- Mg1 O1 in Fm-3m, substitutional Li on the Mg site complexed with substitutional Li on the Mg site, charge -1, spin 1/2, about C2v symmetry, nucleus: Mg with 6 O at 2.09 to 2.17 Å, 4.59 Å from the atom with the most spin, mean of 2 alike: HSE06 (remark: HSE06, which gave the structure, may spread the hole too far; the isotropic part lacks core polarization) ²⁵Mg A-tensor eigenvalue closest to zero 0.31 MHz, intermediate-magnitude principal value of the ²⁵Mg hyperfine tensor 0.69 MHz, ²⁵Mg principal hyperfine coupling constant of largest magnitude 0.70 MHz